Calculated properties

Li₅Pd₃H₅ (No. 123) by DFT-r2SCAN -> shear modulus G 29 GPa, Young's modulus 72 GPa
TiRu₃ (No. 221), (221) facet by DFT-r2SCAN -> work function 4.38 eV
Zn₈B₁₂O₂₅ (No. 38) by r²SCAN+rVV10 -> net spin moment 0.00 μB/atom
TiPd₅Te (No. 123), (001) facet by DFT-r2SCAN -> work function 4.98 eV
Li₅Ta₂₄Se₄₉ (No. 156) by r²SCAN+rVV10 -> mean atomic volume 22.3 Å³/atom
NaSbTe₂ (No. 227) by r²SCAN+rVV10 -> mean atomic volume 30.9 Å³/atom
HfV₃O₉ (No. 9) by r²SCAN+U -> shear modulus G 25 GPa, Young's modulus 62 GPa
LiAlC (No. 129), (001) facet by DFT-r2SCAN -> surface energy γ 0.95 J m-2
CaAl₃ (No. 11), without spin polarization by DFT-r2SCAN -> density 2.30 g/cm3, crystal binding energy relative to isolated atoms 3.47 eV atom⁻¹, Fermi-level density of states 0.206 per eV per atom
MgBeH₄ (No. 62) by DFT-HSE06 -> computed E_gap 4.97 eV
Th₂Pd₆B (No. 225), (211) facet by DFT-r2SCAN -> work function 3.97 eV
CrB-type TaB by DFT-PBEsol -> density 14.34 g/cm3, decomposition energy ΔE_d (compound minus competing phases) -65 meV per atom, Fermi-level density of states 0.22 per eV per atom [experiment: density = 14.29 g/cm³ (CrB type, X-ray)]